DFT results

At the r2SCAN+U+rVV10 level, C<sub>2</sub>H<sub>6</sub>NiO<sub>6</sub> (space group P2<sub>1</sub>/c) shows a vibrational Helmholtz free energy at 50 K of 186 meV atom⁻¹, a vibrational Helmholtz free energy at 100 K of 184 meV atom⁻¹, a vibrational Helmholtz free energy at 200 K of 178 meV atom⁻¹, a vibrational Helmholtz free energy at 298 K of 167 meV atom⁻¹, a vibrational Helmholtz free energy at 600 K of 108 meV atom⁻¹ and a vibrational Helmholtz free energy at 1000 K of -10 meV atom⁻¹.